DFT results

At the RPBE level, Cl diffusion along the Σ9 (221)[1-10] STGB in bcc Mo (remark: the same calculation in r2SCAN missed its lab check) shows a solute segregation energy from the preferred site in bulk molybdenum (negative for binding) of -2.11 eV.